Within DD-RSH-CAM, a niobium substitutional in Ge is found to have a Nb off-site displacement, q = 0 of 0.27 Å and a Nb off-site displacement, q = -1 of 0.13 Å.